crystal & symmetry & case & theory & remark & result \\
\hline
beta-Si3N4 & P63/m & interstitial O, charge +1, spin 1/2, about C1 symmetry, nucleus: Si with 4 N at 1.69 to 1.80 Å, 1.8 Å from the atom with the most spin, the lower in isotropic coupling's size of 2 such & PBEsol on HSE06 geometries & - & net spin within the atom's Voronoi cell 0.009 electrons \\
acetic acid adsorbed on α-cristobalite SiO2(101) with 4.9 F per nm² & - & coverage 0.61 per nm², intact & CCSD(T)-corrected RPA+rSE//r2SCAN+rVV10 & not checked against measurements & adsorption energy E$_{ads}$ (negative = exothermic) -0.47 eV \\
underdense amorphous InGaZnO$_4$ of density 5.53 g/cm³ & - & O atom (neighbours Ga at 1.82 Å (which has 4 O), Zn at 1.98 Å (5 O), In at 2.14 Å (4 O); 2.4 Å from the defect) at an O vacancy (charge 0; the missing O was bonded to 1 In and 2 Ga; nearest metals Ga at 1.6 Å, In at 1.7 Å, Ga at 2.5 Å, Zn at 3.0 Å and Ga at 3.5 Å) & r2SCAN with a full core hole & such values missed their lab check; a learned potential made the glass & O K-edge XANES onset shift (same atom, with defect minus without) 0.05 eV; shift of the intensity-weighted mean energy of the O K-edge absorption vs. the same atom with the defect absent -0.05 eV \\
NH$_2$ on Mo(110) with 12.5 preadsorbed CO per nm² & - & 1.12 nm² cell & rev-vdW-DF2 & - & d$_{min}$(N–Mo), adsorbate N to surface Mo 2.09 Å; nitrogen–hydrogen bond length in the adsorbate 1.03 Å \\
4H-SiC & - & platinum dopant on a silicon site (PtSi), on the 2b site with 4 C neighbours at a mean 1.89 Å, with the pure elements as reservoirs & rev-vdW-DF2 with HSE06 band edges & not checked against measurements & defect formation energy E^f for a mid-gap Fermi level 5.27 eV; ground-state defect charge for E$_F$ − E$_V$ = E$_g$/2 0.00 e \\
clean (001) face of TiSi$_2$ in the C54 structure & - & surface Si atom (bonded to Ti, and to 2 O of the adsorbate; 0.7 Å above the adsorbate-free surface's top heavy atom) beside reacted RuO4 (split into O3Ru (on Si and Ti) and O (on Si and Ti)), coverage 0.64 per nm² & r2SCAN+rVV10 & the thin slab distorts; the surface is metastable, as it has a lower form; other products may be lower & Si–Ti bond length 2.49 Å; distance from Si to the nearest O atom of the adsorbate 1.68 Å; maximum Si–O bond distance to the adsorbate 1.71 Å \\
bare wurtzite ZnO(10-10) & - & ordered monolayer of the thiol C8H18S (R-SH → RS* + H*, R = octyl, H* on a surface anion), 2.98 molecules per nm², 1 per cell & r2SCAN+rVV10 on rev-vdW-DF2 geometries & not checked against measurements & ΔE$_{rxn}$ per molecule (vs uncoated surface + gas, negative if favourable) -2.67 eV \\
amorphous Al$_2$O$_3$ surface bearing 7.2 OH groups per nm² & - & reaction O-[C4H12NSi]* + MoOF4 → O-MoOF3* + [C4H12NSi]F at a full inhibitor layer of bis(dimethylamino)dimethylsilane (bound by SiMe2(NMe2)2 + H* → SiC4H12N* + C2H7N; 1.8 per nm²), less one molecule per cell,, 1.11 nm² cell, gas at 10 Pa & transition-state theory on r2SCAN+rVV10 & not checked against measurements; from a constrained structure, not a true saddle; one patch of a glass that a learned potential made; other bonds change too; the slab has a lower form; with estimated vibrations & log10 of net reaction events per site per second at 250 °C, disregarding competing reactions 4.2; log10 of net reaction events per site per second at 400 °C, disregarding competing reactions 4.2 \\
B-doped InAs (F-43m, 6.25% of In sites substituted, 1.1×10²¹ cm⁻³) & - & periodic array of neutral dopants, at the undoped r2SCAN+rVV10 lattice, no spin-orbit coupling & TASK on r2SCAN geometries & not checked against measurements & impurity potential seen by electrons 1.19 eV from E$_C$ at a crystal momentum transfer of 1.03 Å⁻¹ (rms matrix element × V$_{cell}$) 44 eV Å³ \\
aqueous conversion of [CoCl3(H2O)3]⁻ (distorted octahedral, quartet) to [CoCl3(H2O)2]⁻ (trigonal bipyramidal, quartet) & - & balanced by liquid water & LC-ωPBE-D3(BJ)/SMD//B3LYP-D4 with no outer waters & not checked against measurements & standard Gibbs energy change (ΔG°, 25 °C) -11.3 kJ/mol \\
the aqueous conversion of [Hf(C6H6O7)(H2O)5]²⁺ (dodecahedral, singlet, ligand bound by 1 alcohol OH and 2 carboxyl O, protonated at carboxyl O and coordinated alcohol O) to [Hf(C6H6O7)(H2O)5]²⁺ (square antiprismatic, singlet, ligand bound by 1 alcohol O and 2 carboxyl O, protonated at carboxyl O ×2) & - & ligand, in any protonation state: citrate & LC-ωPBE-D3(BJ)/SMD//B3LYP-D4 with no outer waters & not checked against measurements & standard Gibbs energy change (ΔG°, 25 °C) -0.1 kJ/mol \\
rock-salt ZrN & Fm-3m & H on N's site & r2SCAN & not checked against measurements & triply degenerate eigenvalue of the elastic dipole tensor (> 0 for dilatation of the crystal) 0.0 eV \\
gas-phase dissociative electron attachment e⁻ + nBuOH → nBu + OH⁻ & - & parent molecule: 1-butanol & ωB97M-V//ωB97X-D3(BJ) & not checked against measurements & E$_{th}$ (thermochemical, 0 K) 2.27 eV \\
gas-phase electron-impact dissociative ionization Pd(OH) + e⁻ → OH⁺ + Pd + 2e⁻ & - & - & PBE0-D3(BJ)//ωB97X-D3(BJ) & not checked against measurements & E$_{th}$ (thermochemical, 0 K) 15.26 eV \\
Pca2_1 Hf$_{0.5}$Zr$_{0.5}$O$_2$:(Gd,Ge) with 12.5% Gd and 6.25% Ge on the cation sublattice and 3.12% charge-compensating V_O on the O sublattice & - & stress-free, one quasi-random Hf13Zr13Gd4Ge2O62 cell, single domain, axis 1 the long one and 3 along the polarization as counted from fluorite & r2SCAN+rVV10 & not checked against measurements & stiffness tensor element c$_{11}$ 325 GPa; stiffness tensor element c$_{22}$ 363 GPa; stiffness tensor element c$_{33}$ 359 GPa; stiffness tensor element c$_{23}$ 126 GPa; stiffness tensor element c$_{13}$ 110 GPa; stiffness tensor element c$_{12}$ 135 GPa \\
anatase TiO$_2$ & I4$_1$/amd & oxygen-vacancy-assisted migration of oxygen-site carbon, path: the lowest for long-range travel along one line, charge 0 & PBEsol & a rival form or path lies close; not checked against measurements & migration volume (positive if pressure raises the barrier) 0.6 Å^3; strain derivative of the migration barrier for biaxial strain in the (001) plane (tensile positive) -29 meV/%; lower limit over orientations of the slope of hopping barrier versus tensile strain, uniaxial loading along [100] -60 meV/%; max. dE_m/dε over orientations (uniaxial stress ∥ [100], tensile ε > 0) 36 meV/% \\
baddeleyite-type HfO$_2$ & - & silver dopant on a hafnium site (AgHf), net spin 0 μB at charge +1 and 1 μB at charge 0 & HISS & one charge is never the lowest (negative U) & mass-weighted atomic displacement between the relaxed +1 and 0 charge states 4.63 amu^½ Å; largest single-atom relaxation between charge states +1 and 0 0.69 Å \\
AlB$_2$ & P6/mmm & averaged over orientations, single crystal with fully diffuse surfaces & r2SCAN + a Boltzmann size-effect model & not checked against measurements; its bulk resistivity comes from a calculation that missed its lab check & ρ$_{film}$ (5 nm, 295 K) 12.6 micro-ohm cm; ρ$_{film}$ (10 nm, 295 K) 8.57 micro-ohm cm; ρ$_{film}$ (20 nm, 295 K) 6.31 micro-ohm cm; ρ$_{film}$ (50 nm, 295 K) 4.82 micro-ohm cm \\
the reaction CH2NH* → CH2* + NH* on Si-terminated NbSi2(10-12) & - & - & r2SCAN+rVV10//rev-vdW-DF2 & not checked against measurements; the surface itself rearranges & energy change of the surface reaction, each species adsorbed on its own -1.17 eV \\
oxygen interstitial (O_i) in a-In-Ga-Zn-O with In:Ga:Zn = 3:2:1 & - & at a site where it rests at charge 0 as a peroxide ion, with O bonded to In at 2.14 Å, In at 2.14 Å, and O bonded to Zn at 1.96 Å, In at 2.24 Å, Zn at 2.30 Å & HSE06 & a learned potential made the glass; not checked against measurements, and a related check on crystals missed; a single hole may be bound too weakly; one site in one model & trap depth E$_c$ − E$_t$ (0/1-) 0.99 eV; trap depth E$_c$ − E$_t$ (1-/2-) 1.13 eV; acceptor ionization energy (0/1-) 1.43 eV; trap level E$_t$ − E$_v$ (1-/2-) 1.29 eV \\
amorphous mixed oxide of indium, gallium and zinc in the atomic proportions 4:1:1 & - & O atom (bonded to 3 In and 1 Zn; 2.91 Å from the defect) at interstitial H (charge -1; as H on metal; nearest metals In at 1.9 Å, Zn at 2.0 Å, In at 2.0 Å, Ga at 3.2 Å and In at 3.5 Å) & r2SCAN & such values missed their lab check; a learned potential made the glass; usually not the lowest form at this charge & ¹⁷O quadrupolar coupling constant C_Q 3.08 MHz; EFG asymmetry parameter η 0.09 \\
reaction SiH3Cl* → SiH3* + Cl* on Si-terminated NiSi2(111) precovered with 3.3 (EtCp) per nm² & - & 1.54 nm² cell & RPBE//rev-vdW-DF2 & the layer has a lower arrangement that the search missed; the barrier may be too high, as the path starts above the reactants' lowest state; the surface itself rearranges; the search may have missed a lower arrangement of the layer; the clean surface's cell may differ in width & ΔE$_{TS}$ relative to the clean surface (gas-phase reference for both) 1.13 eV \\
Mo$_3$Si & Pm$\bar{3}$n & O bound to the Si vacancy, O next to 4 Mo, one Mo atom moved from its own site to a site of Si & r2SCAN & not checked against measurements & ZPE-uncorrected E$_{bind}$(O_i–vacancy) with attraction taken as positive 2.20 eV; E$_{bind}$(O_i–vacancy) incl. ZPE (attraction positive) 2.22 eV \\
SiI_ad on the Si-terminated (112) facet of tetragonal MoSi$_2$ in the presence of 7.3 preadsorbed silicon atoms per nm² & - & 1.24 nm² cell & rev-vdW-DF2 & this method missed its lab check on clean surfaces; the surface itself rearranges; the layer rearranges into a lower form than its reference; an adsorbed state may be short-lived; the search may have missed a lower arrangement of the layer & ΔE$_{form}$ with SiH$_4$, HI and H$_2$ gases as the energy reference -0.94 eV; adsorption energy relative to that on the clean surface (positive = destabilized) 0.29 eV \\
dissociation of adsorbed CH$_2$NH into adsorbed CH$_2$N and H on Cu(111) & - & - & harmonic transition-state theory on optB88-vdW//rev-vdW-DF2 & the same calculation in rev-vdW-DF2 missed its lab check on barriers & decadic logarithm of the forward rate coefficient in s⁻¹ at 200 °C -0.1; decadic logarithm of the forward rate coefficient in s⁻¹ at 300 °C 2.1; decadic logarithm of the forward rate coefficient in s⁻¹ at 400 °C 3.7; lg(k$_{rev}$/s⁻¹) at 300 °C, site-normalised, unit coverages 3.8; log10 of the reaction probability per gas-surface collision at 300 °C -7.7 \\
Co on Pd's site in free-standing monolayer PdSe2 (pentagonal) & - & - & HSE06 & such sites, shapes and spins missed their lab check & M$_{tot}$ (spin only, q = -1) 2 μB; shortest Co–Se interatomic distance at charge -1 2.43 Å; Bader charge of the Co atom in charge state -1 0.58 e \\
Si(111) with one Cl bonded to every outermost Si atom & - & etch step Cl2(g) → Cl (held as an anion, near the surface but with no covalent bond to it) + Cl (on its neighbour Si and the site's own Si), with the surface's Si-Si (the named bond) parted (the first reaction of Cl2 near the Si-Si back bond of (*Si)2SiCl2; once the site has reacted with 1 Cl2), 1.15 nm² cell & transition-state theory on HSE06-D3(BJ)//r2SCAN+rVV10 & r2SCAN+rVV10 missed its lab check on barriers; an adsorbed atom starts beneath the surface; another bond may react more easily; includes the strain of a crowded layer & log10 of the rate per empty site in s⁻¹ for gas-phase reactant at 1 Torr crossing the barrier at 25 °C -17.8; log10 of the rate per empty site in s⁻¹ for gas-phase reactant at 1 Torr crossing the barrier at 250 °C -9.0; log10 of the rate per empty site in s⁻¹ for gas-phase reactant at 1 Torr crossing the barrier at 600 °C -4.2; log10 of the rate coefficient in s⁻¹ for crossing the activation barrier from the adsorbed state, 25 °C -11.3; log10 of the rate coefficient in s⁻¹ for crossing the activation barrier from the adsorbed state, 250 °C -1.4 \\
loss of CO from Mo(CO)5(PF3) to give Mo(CO)4(PF3) in the gas phase & - & - & ωB97M-V//ωB97X-D3(BJ) & not checked against measurements & D_0 1.61 eV \\
clean AlN(10-10) & - & band of the rock of NH2 bonded to Al and N (mixed with the twist of NH2 bonded to Al and N; one mode per cell) at the reacting site after the step N2H4(g) → N2H3* + H* (at two bonded surface atoms (bare Al and bare N)), 1.2 nm² cell & PBEsol & the product may have lower forms & harmonic vibrational wavenumber ν̃ 749 cm^-1 \\
step in which adsorbed NH$_3$ and adsorbed O react to give adsorbed NH$_2$ and adsorbed OH on Ru(0001) & - & - & harmonic transition-state theory on rev-vdW-DF2 & this method missed its lab check on barriers & common logarithm of the rate constant of the forward reaction in s⁻¹ per site, at 200 °C and unit coverages 1.0; common logarithm of the rate constant of the forward reaction in s⁻¹ per site, at 300 °C and unit coverages 3.0; common logarithm of the rate constant of the forward reaction in s⁻¹ per site, at 400 °C and unit coverages 4.4; lg(k$_{rev}$/s⁻¹) at 300 °C, site-normalised, unit coverages 8.0 \\
thermal ALD growth of Ir on the Ir(211) substrate with an Ir(MeCp)(chd) half-cycle followed by the H$_2$O half-cycle & - & doses: 10 Pa for 2 s then 100 Pa for 10 s, with 5 s purges, chd: 1,3-cyclohexadiene & a mean-field microkinetic model on optB88-vdW//rev-vdW-DF2 (worse than guessing on published processes) & this model missed its lab check; every site acts as a step edge in the model; the precursor already loosens a ligand as it lands; the model has no sink for the precursor's carbon, so any that stays limits growth; self-limited growth, with solid C favoured; growth that counts as self-limited may still rise with the dose & net Ir atom uptake per ALD cycle at 200 °C 11 atoms/nm² \\
an O vacancy with added S near the interface of amorphous Al2O3 on amorphous InGaZnO4 & - & 6.4 Å into the amorphous InGaZnO4 from interface 1 & r2SCAN & one site in one model; the glass itself may hold the carrier; its depth differs with its charge; the same calculation in HSE06 missed its lab check & (+2/0) charge transition level above the a-InGaZnO$_4$ VBM 1.21 eV \\